Computed values

Crystal & Space group & System & Method & Remark & Result \\
\hline
InGaZnO$_4$ (space group R3m) with 4% W substitution on the Ga sublattice (4.9×10²⁰ cm⁻³) & - & Ga and Zn in different layers, q = 0 dopant with periodic images, r2SCAN lattice of the undoped host, site point group 3m, no SOC & TASK on r²SCAN geometries & not checked against measurements; another form is close in energy, and other methods may prefer it & Fermi level referenced to the CBM in the charged, jellium-compensated undoped cell with as many conduction electrons 0.718 eV \\
β-Si3N4(0001) with 6.0 NH2 and 6.0 NH per nm² & - & band of the antisymmetric Si-Cl stretch of Cl bonded to Si (mixed with the symmetric Si-N stretch of NH bonded to two Si; 2 modes per cell) at the reacting site after the step N-H* + SiCl4 → N-SiCl3* + HCl, 1.5 nm² cell & rev-vdW-DF2 & not checked against measurements; the product may have lower forms; less sure, as it couples to atoms that were held & IR band intensity per simulation cell (electric field along the surface normal) 3.5 km/mol \\
monoclinic HfO$_2$ & - & Ta-Zr pair (TaHf–ZrHf), charge 0, spin 1/2, about C1 symmetry, nucleus: Ta with 7 O at 2.01 to 2.23 Å, part of the defect and with the most spin & r²SCAN on HSE06 geometries & transition-metal guests' couplings missed their lab check; the orbital term is left out, and may be large; the isotropic part lacks core polarization; in a test radical the isotropic part was over 25% off the all-electron value & dipolar hyperfine coupling constant of ¹⁸¹Ta (T in A∥ = a$_{iso}$ + 2T) 69.4 MHz \\
bilayer of GaSe-type GaInS2 (S-In-Ga-S from the bottom) on HfSe2 in AbC CaaC stacking & - & site order bottom to top, uppercase = anion, coherently strained layers & rev-vdW-DF2 & not checked against measurements; sensitive to the choice of valence shells & energy relative to AbC AbbA stacking 77.53 meV per unit cell; interlayer separation measured between the facing planes of atoms 3.615 angstrom \\
two-step (AB) thermal ALD of Ir on single-crystal Ir(111), A = Ir(CH$_2$CHCH$_2$)$_3$, B = CH$_3$CH$_2$OH & - & doses: 10 Pa for 2 s then 100 Pa for 10 s, with 5 s purges & a mean-field microkinetic model on r²SCAN+rVV10//rev-vdW-DF2 (worse than guessing on published processes) & this model missed its lab check; the precursor already loosens a ligand as it lands; the model has no sink for the precursor's carbon, so any that stays limits growth; no growth of Ir, with solid C favoured; that may be false, as this functional puts deposition too far uphill & net areal density of Ir atoms added per cycle at 200 °C 0.0077 atoms/nm² \\
bare Si(111), with adatoms and rest atoms (2×2) & - & surface Si atom (bonded to 3 Si, and to C of the adsorbate; 0.3 Å above the adsorbate-free surface's top heavy atom) beside reacted AlMe2Cl (split into CH3AlCl (on Si) and CH3 (on Si)), coverage 0.65 per nm² & r²SCAN on r²SCAN+rVV10 geometries & the real surface's full reconstruction is left out; other products may be lower & Bader effective charge of silicon in the ground state 0.81 e; q$_{Bader}$(Si) with the core hole (hole charge included) -0.36 e \\
α-cristobalite SiO2(101) with 4.9 single silanols per nm² & - & band of the rock of CH2 bonded to C and Si (mixed with the antisymmetric Si-O stretch of O bonded to C and Si; one mode per cell) at the reacting site after the step O-H* + Si(nPr)(OMe)3 → O-Si(nPr)(OMe)2* + MeOH, 1.6 nm² cell & r²SCAN+rVV10 & the product may have lower forms; less sure, as it couples to atoms that were held & fraction of the band's vibrational character from the assigned motion 45 % \\
amorphous phase of In-Ga-Zn-O with 3:1:1 cation stoichiometry & - & In atom (bonded to 6 O; 3.67 Å from the defect) at an O vacancy with one H 2.7 Å away (charge -1; as H on metal; the missing O was bonded to 4 In; the metals nearest to the vacant site are In at 1.9 Å, In at 2.3 Å, In at 2.6 Å, In at 2.7 Å and In at 2.8 Å) & HSE06 on r²SCAN geometries & such values missed their lab check, which had only other elements; a learned potential made the glass; it may ionize in a larger cell; metals trap two of the electrons, and in HSE06 such forms are almost never as stable as charge +1 & nuclear quadrupole interaction constant C_Q(¹¹⁵In) -224 MHz \\
gas-phase ligand exchange Ir(EtCp)(cod) + AlH3 → IrH(cod) + AlH2(EtCp) & - & cod: 1,5-cyclooctadiene & ωB97X-D3(BJ) & - & r(Ir–C) of the reacting bond in the first reactant 2.21 angstrom; Ir-C Mayer BO (reacting bond, reactant 1) 1.95; Hirshfeld charge of Ir in the first reactant 0.19 e; internuclear distance of the reacting Al–H bond in the second reactant 1.59 angstrom; MBO of the reacting Al–H bond in reactant 2 0.95; q$_{Hirshfeld}$(Al) in reactant 2 0.49 e \\
HfSiO$_4$ & I4$_1$/amd & vanadium at the Hf position, charge -2, spin 3/2, about C2v symmetry, nucleus: Hf with 8 O at 2.06 to 2.31 Å, 3.44 Å from the atom with the most spin, mean of 2 alike & r²SCAN on HSE06 geometries & hardly checked against measurements for such a metal; the isotropic part lacks core polarization & A$_{iso}$(¹⁷⁷Hf) 1.75 MHz; ¹⁷⁷Hf anisotropic hyperfine parameter b (A∥ = a + 2b) 0.10 MHz \\
Al(N(CH3)2)2(Me-amd) adsorbed on Al/Cu-terminated η2-CuAl(001) (axes b < c < a) & - & Me-amd: N,N'-dimethylacetamidinate & optB88-vdW//rev-vdW-DF2 & the same calculation in rev-vdW-DF2 missed its lab check on binding energies & free energy of adsorption with harmonic vibrational contributions at 200 °C and 10 Pa -1.28 eV; free energy of adsorption with harmonic vibrational contributions at 300 °C and 10 Pa -0.90 eV; free energy of adsorption with harmonic vibrational contributions at 400 °C and 10 Pa -0.52 eV \\
ordered Hf$_{0.5}$Zr$_{0.5}$O$_2$ & Pc & N-Ta pair (NO–TaHf), polar orthorhombic phase, Hf and Zr in alternate (001) planes, charge +1, spin 1/2, on the O site with 2 Hf and 1 Zr at a mean 2.11 Å, about C1 symmetry, nucleus: O with 2 Zr at 2.03 to 2.15 Å and 1 Hf at 2.14 Å, 2.86 Å from the atom with the most spin & r²SCAN on HSE06 geometries & this charge is never the stable one; in a test radical the isotropic part was over 25% off the all-electron value & isotropic ¹⁷O hyperfine constant A$_{iso}$ -7.82 MHz; anisotropic part b of the ¹⁷O hyperfine interaction (A∥ = a$_{iso}$ + 2b) -3.54 MHz \\
Si$_{0.5}$Ge$_{0.5}$(100) in which the dimer Si carries OH and the dimer Ge carries H, alternating sides along the row & - & band of the Ge-H stretch of GeH bonded to Ge and two Si (one mode per cell) at the reacting site after the step O-H* + SiMe3(NMe2) → O-SiMe3* + HNMe2, A$_{cell}$ = 1.2 nm² & rev-vdW-DF2 & not checked against measurements; one random arrangement of the alloy; the product may have lower forms & IR band intensity per simulation cell (electric field along the surface normal) 26 km/mol \\
GaN & F-43m & in shear on (111) along [11-2], other stresses relaxed & PBEsol & - & shear component of the Cauchy stress at an imposed shear strain of 21% 10.3 GPa; shear component of the Cauchy stress at an imposed shear strain of 24.5% 11.3 GPa; shear component of the Cauchy stress at an imposed shear strain of 28% 12.2 GPa; shear component of the Cauchy stress at an imposed shear strain of 31.5% 13.2 GPa; shear component of the Cauchy stress at an imposed shear strain of 35% 14.1 GPa; shear component of the Cauchy stress at an imposed shear strain of 38.5% 15.0 GPa \\
one Br atom on free-standing graphene with a divacancy whose 4 rim atoms each carry one H & - & - & rev-vdW-DF2 on r²SCAN+rVV10 geometries & r2SCAN+rVV10 missed the one such barrier measured; the atom probably desorbs more easily than it passes; partly strain, at r2SCAN+rVV10's lattice constant & activation barrier for migration from the landing site through the 2D layer 4.04 eV \\
RuAl(110) with 4.0 Cl per nm² on its terrace & - & etch step *RuCl2 + *Cl → RuCl3(g) (the Ru is an adatom, and takes Cl from the terrace), A = 1.00 nm² per surface cell & RPBE//r²SCAN+rVV10 & not checked against measurements; its electronic state is in doubt; r2SCAN+rVV10's magnetism here may be an artefact; the open-shell product is less sure & overall activation barrier including product desorption (maximum energy increase from any state to a subsequent one) 3.29 eV \\
bare Ru(0001) & - & C atom (bonded to H and 2 C, and to Ru of the surface; one of 2 alike) of intact adsorbed pyridine, coverage 0.99 per nm² & r²SCAN ΔSCF on r²SCAN+rVV10 geometries & not checked against measurements & core-level C 1s binding-energy shift (relative to C bonded to H and 2 C in gaseous pyridine, the lower in binding energy of 2 such, after adding the adsorbate-free surface's work function) -1.41 eV; initial-state part of the C 1s shift (relative to C bonded to H and 2 C in gaseous pyridine, the lower in binding energy of 2 such, after adding the adsorbate-free surface's work function) 1.48 eV; final-state (screening) part of the C 1s shift (relative to C bonded to H and 2 C in gaseous pyridine, the lower in binding energy of 2 such, after adding the adsorbate-free surface's work function) -2.89 eV \\
zinc-blende GaAs & F-43m & Te on As's site next to a vacancy of Ga, charge 0, spin 1, about C3v symmetry, nucleus: Ga with 4 As at 2.45 to 2.46 Å, 4.82 Å from the atom with the most spin, mean of 6 alike & DD-PBE0 on HSE06 geometries & the ground state is unsure; probably depends on the cell's size & net spin within the atom's Voronoi cell 0.000 electrons \\
gas-phase oxidative addition Pt(CH3)2(cod) + CH3CH2I → Pt(C2H5)(CH3)2(cod)I & - & cod: 1,5-cyclooctadiene & transition-state theory with Eckart tunneling on PBE0-D3(BJ)//ωB97X-D3(BJ) & the same calculation in ωB97M-V missed its lab check on rates; may be far slower at low pressure; backside and radical paths weren't searched & log10(k$_∞$/cm³ molecule⁻¹ s⁻¹) at 100 °C -36.4; log10(k$_∞$/cm³ molecule⁻¹ s⁻¹) at 200 °C -31.9; log10(k$_∞$/cm³ molecule⁻¹ s⁻¹) at 300 °C -29.0; log10(k$_∞$/cm³ molecule⁻¹ s⁻¹) at 400 °C -26.9 \\
Al3Ir & P63/mmc & free-standing 1.49 nm thick (11-20) film, 7 atomic layers & RPBE on rescaled r²SCAN geometries & - & DOS at E$_F$ 0.192 states/(eV atom) \\
the reaction Hf(NH)F* → Hf(NH)* + F* on Hf/N-terminated HfN(100) & - & - & RPBE//rev-vdW-DF2 & - & activation energy (E$_a$) relative to the adsorbed reactant state 1.43 eV \\
rhombohedral Bi$_2$Se$_3$ & R-3m & interstitial K atom (K$_{i}$), dopant-favourable growth limit, μ_K − μ_K(elemental) = -2.29 eV & r²SCAN+rVV10 with HSE06 band edges & a lower state may be missing; not converged with the cell's size; not checked against measurements & defect formation energy ΔH$_D$,q (q = +1, E$_F$ = E$_V$) 0.68 eV; formation energy (E$_F$ = E$_g$/2) 1.08 eV \\
F⁻-mediated aqueous cleavage, with NH$_4$⁺, of the Si-Si bond of SiHF-Si on a cage edge, in a ten-atom silicon cluster model capped with H mimicking a (100) face & - & associative route in 1 M pre-associated etchant with 3 extra explicit solvent waters & ωB97M-V/C-PCM//B3LYP-D4 & this method missed its lab check & G(reactant complex) − G(separated reactants) at 25 °C 14.3 kJ/mol; Gibbs energy change from the separated reactants to the first intermediate (adduct) at 25 °C 7.0 kJ/mol; relative Gibbs energy ΔG of INT2 (bond cleaved, incoming group bound to the central atom, 25 °C, separated reactants as zero) 51.8 kJ/mol; G(Int3) − G(separated reactants) at 25 °C (Int3: bond cleaved, new group on the centre) 49.4 kJ/mol; G$_{rel}$ of the 4th TS (H transfer, 25 °C, zero at separated reactants) 54.8 kJ/mol; free energy of the product complex with respect to the isolated reactants at 25 °C -80.7 kJ/mol \\
non-crystalline In-Ga oxide of metal composition In:Ga = 3:1 & - & In atom (with a share of the trapped electrons; neighbours O at 2.19, 2.24, 2.27, 2.58 and 2.64 Å; nearest metal In at 3.08 Å; 1.48 Å from the defect) at an O vacancy (charge 0; the missing O was bonded to 3 In and 1 Ga; nearest metals In at 1.5 Å, In at 2.4 Å, Ga at 2.5 Å, In at 2.6 Å and In at 2.8 Å) & r²SCAN & a learned potential made the glass; it may ionize in a larger cell; includes a lasting rearrangement of the glass & gain ΔN$_s$ in sphere-integrated s-state occupation, referenced to the same atom in the defect-free system 0.19 \\
Ta substituting for Cu at the Σ5 (310)[001] symmetric tilt grain boundary in θ-CuAl2 & - & number of solute atoms per unit GB area = 1.1 nm⁻² & r²SCAN + Landauer transport & this method missed its lab check on pure metals' clean boundaries; may include another fault beside the boundary; a lower, rearranged form isn't counted; may not be converged & ΔRA relative to the clean boundary 0.286 fΩ m²; area-specific resistance 0.789 fΩ m²; electron reflection coefficient R (mean) 42.2 %; Landauer conductance per unit area 0.5351 ×10¹⁵ S/m² \\
monoclinic ZrO$_2$ & - & Nb-Y pair (NbZr–YZr), charge -1, spin 1/2, about C1 symmetry, nucleus: Zr with 7 O at 2.05 to 2.28 Å, 3.42 Å from the atom with the most spin & HSE06 & hardly checked against measurements for such a metal; the isotropic part is numerically unsure by about 3 MHz; the isotropic part lacks core polarization & isotropic component of the ⁹¹Zr hyperfine tensor -10.9 MHz \\
one N atom on free-standing graphene with a six-atom hole (one ring) whose 6 rim atoms each carry one H & - & - & rev-vdW-DF2 on r²SCAN+rVV10 geometries & r2SCAN+rVV10 missed the one such barrier measured; bonds of the sheet break open; partly strain, at r2SCAN+rVV10's lattice constant & activation barrier for migration from the landing site through the 2D layer 0.67 eV; relative energy ΔE at the permeation TS (vs. free atom) -1.15 eV; energy of the penetration transition state referenced to ½ N$_2$ 3.96 eV; energy relative to an adatom on the pristine sheet, at the transition state for passing through -0.37 eV \\
ZnO & - & Ag at the Zn position (AgZn), -1 charge state, excluding phonon scattering by free carriers, isotropic average & PBEsol (partly with r²SCAN force constants) + T-matrix and Boltzmann transport & the same calculation in r2SCAN missed its lab check on dopants that give free carriers; the defect's scattering is probably a little low; rough, as an atom is too loosely held to be harmonic & defect density threshold for 10% suppression of κ$_{ph}$ at T = 300 K 7.4e+18 cm^-3; defect density threshold for 50% suppression of κ$_{ph}$ at T = 300 K 1.2e+20 cm^-3 \\
α-Al$_2$O$_3$ & R-3c & oxygen divacancy (VO–VO), total spin moment of 1 μB in the +3 charge state and 0 μB in the +2 charge state & HSE06 & one charge is never the lowest (negative U); a lower electronic state was found; the pair isn't bound at some charges; such values missed their lab check & emission bandwidth at 0 K for electron capture by a center of charge +3 0.70 eV; PL FWHM (0 K, hole capture, initial charge +2) 0.71 eV \\
diffusion of the pair of substitutional S and a vacancy on Si sites along the (101) twin boundary in C54 TiSi2 & - & with a the shortest axis and c the longest & PBEsol & not checked against measurements & diffusion barrier along [010] 2.21 eV; diffusion barrier along [-101] 2.14 eV; lowest-direction migration energy relative to bulk 1.15 eV; migration barrier in the easiest direction minus the bulk's, plus the segregation energy -0.07 eV \\
CH$_3$CH$_2$CHC adsorbed on the (10-11) facet of Ni$_2$Al$_3$ with Al as the terminating layer & - & - & rev-vdW-DF2 & - & nearest surface Al distance from adsorbate C 2.01 angstrom; maximum C-C bond length within the adsorbate 1.53 angstrom \\
free sheet of graphene & - & one impact of a neutral 25 eV Ar atom, incident along the normal, aimed at a point 0.1 Å from the highest C atom, on a line that passes 0.10 Å from C at the top and 1.36 Å from C at the top, slab at 0 K, depths below the host's highest atom, negative above it & r²SCAN molecular dynamics & one trajectory, not a mean & kinetic energy of the projectile at t = 71.9 fs 1.23 eV; kinetic energy of the projectile at t = 95.3 fs 1.50 eV \\